Relaxed structures from a DFT study of the aqueous half-reaction [Ir(NH3)2(H2O)4]⁴⁺ + e⁻ ⇌ [Ir(NH3)2(H2O)4]³⁺

They can include metastable forms and fragments. Learned potentials proposed many of the starting structures.

A dissolved species with 12 outer waters (38 H, 1 Ir, 2 N and 16 O atoms, charge +4, doublet), relaxed in B3LYP-D4 in a continuum of water:
57
pbc="F F F"
Ir -0.142 -0.222 0.796
N 1.027 -1.918 0.71
H 1.939 -1.77 0.245
H 1.219 -2.28 1.65
H 0.524 -2.659 0.191
N -1.836 -1.377 0.929
H -2.181 -1.392 1.895
H -2.592 -1.008 0.323
H -1.661 -2.351 0.625
O 1.482 1.034 0.679
O -0.293 -0.262 -1.166
O -0.004 -0.205 2.749
O -1.409 1.454 0.9
H 1.279 1.904 1.131
H 0.544 -0.399 -1.769
H -0.909 2.255 1.203
H -0.583 0.452 3.294
H 2.384 0.685 1.006
H -0.987 0.388 -1.552
H 0.924 -0.421 3.186
H -1.787 1.652 -0.004
O 2.266 -0.8 3.637
H 2.546 -0.333 4.44
H 2.899 -0.53 2.928
O -2.187 1.352 -1.625
H -2.944 0.715 -1.602
H -2.319 1.99 -2.373
O 3.578 -1.574 -0.729
H 4.06 -2.364 -1.014
H 3.079 -1.248 -1.513
O 3.716 0.012 1.435
H 4.481 0.606 1.486
H 3.867 -0.588 0.661
O -1.474 1.382 4.085
H -1.818 2.079 3.501
H -1 1.853 4.79
O -2.549 3.074 -3.678
H -1.822 3.069 -4.321
H -2.632 4.004 -3.411
O 1.81 -0.458 -2.545
H 1.707 -0.686 -3.483
H 2.098 0.497 -2.505
O -3.764 -0.765 -1.195
H -3.393 -1.47 -1.777
H -4.726 -0.877 -1.211
O -0.905 -3.671 -0.555
H -1.023 -4.628 -0.469
H -1.399 -3.405 -1.365
O 0.455 3.224 1.74
H 0.628 4.08 1.314
H 0.533 3.382 2.695
O 2.435 2.042 -1.886
H 1.887 2.745 -2.267
H 2.052 1.869 -1.004
O -2.376 -2.649 -2.68
H -1.817 -2.194 -3.331
H -2.883 -3.296 -3.196
